[MACE-MPA-0 (machine-learned potential)] GaNi₂Cr [P4/mmm]: heat of formation = -0.10 eV per atom
[r2SCAN] In₃PtZr₄ [P4/mmm]: heat of formation = -0.58 eV per atom
[PBEsol] AlScY₂N₄ [C2/m]: heat of formation = -1.64 eV per atom
[PBEsol] Cu₃FeZr₄ [P4/mmm]: heat of formation = -0.14 eV per atom
[MACE-MPA-0 (machine-learned potential)] Al₅Cu₃NiRu [P4mm]: heat of formation = -0.42 eV per atom
[RPA@r2SCAN] ZrSnO₃ [Amm2] (remark: doubtful: it includes the strain energy of another functional's geometry): heat of formation = -2.60 eV per atom
[r2SCAN] MgRb₂Cl₂Br₂ [I4/mmm]: heat of formation = -2.14 eV per atom
[RPA@r2SCAN] Cr₂WNb [Fm3̄m]: heat of formation = 0.01 eV per atom
[PET-OMat-S (machine-learned potential)] Mn2Co4SiGe [P4/mmm]: heat of formation = -0.36 eV per atom
[PET-OMat-S+D3(BJ) (machine-learned potential)] tricalcium diarsenide [P6₃/mmc]: heat of formation = -1.02 eV per atom
[PBEsol] Sc₄Te₃Se [Cmmm], Imma configuration, 42% heteroatomic pairs: heat of formation = -1.29 eV per atom
[PBEsol+D3(BJ)] Hg₂LiMg₃ [P4/mmm] (remark: doubtful: it includes the strain energy of another functional's geometry): heat of formation = -0.27 eV per atom